Computed values

Task: estimate the r2SCAN result for a neutral nitrogen monovacancy (V_N) in Ti₃SiN in Cmcm.
Answer: change in net magnetic moment per vacancy 0.00 μ_B

Task: estimate the HSE06 result for HfGe2F8 in C2/m.
Answer: computed smallest direct gap 6.21 eV

Q: What does r2SCAN+rVV10 give for the (010) surface of LaGaSe2 in Pm (remark: a learned potential puts a cut that couldn't be used 0.07 J/m² lower)?
A: The electron affinity χ from a semilocal functional is 3.98 eV and the semi-local DFT ionization potential (IP) is 4.63 eV.

Task: estimate the r2SCAN, of the electrons alone, at long wavelengths result for γ-Y2Si2O7 in P21/c.
Answer: refractive index n 1.757 and optical birefringence 0.055
When Y2Si2O7 (phase not stated) is measured, the refractive index is 1.744 (at 589 nm, greatest principal value).